Simulation summary

AgBiMg (P4/nmm, No. 129), Se_Bi, substituted fraction x = 1/8 / DFT (LDA) / D(E) averaged from about 0.4 eV below to about 0.4 eV above EF 0.279 states/eV per atom
Ag3Al4Ba2In (P-4m2, No. 115) / DFT-r2SCAN / D(E) averaged from about 0.4 eV below to about 0.4 eV above EF 0.525 states/eV per atom